Simulation summary

[SevenNet-l3i5 (machine-learned potential)] NbMoSe2Te2 in P2/m: E_form = -0.47 eV atom⁻¹
[DFT (PBE)] Fe9Si4C2 in No. 121: average volume per atom = 10.1 Å^3/atom
[DFT (PBE)] NiCoFeSi6 in No. 44 (remark: doubtful: it includes the strain energy of another functional's geometry): E_form = -0.40 eV atom⁻¹
[DFT (PBE)] NaZnHCl2 in Pmmm, at 5 GPa: cell length a = 3.348 Å, length of lattice vector b = 3.449 Å, c-axis length = 6.889 Å, density ρ = 3.346 g/cm³, average nearest-neighbor distance = 2.259 Å, d_min(Zn–first shell) = 1.674 Å
[DFT (PBEsol)] Rb2KFeF6 in Fm-3m: total magnetic moment per atom = 0.50 Bohr magnetons per atom
[SevenNet-l3i5 (machine-learned potential)] WMoCoB2 in Cmmm (remark: without LO-TO splitting): highest-frequency Γ mode without LO–TO splitting = 709 1/cm
[PBE+D4] Bi2Sb2SeTe2S3, two-dimensional (2D) nanosheet (remark: doubtful): conduction band minimum below the vacuum level = 4.53 eV
[PET-OMAD-S (machine-learned potential)] NbS2, sheet: mean 2D Young's modulus = 71.86 N/m